Computed values

formula, space group, theory, calculated band gap [eV]
Pb(HCO2)2, P21/c, HSE06, 4.92
cubic ScKRb2Br6, "Fm-3m, No. 225", HSE06, 4.69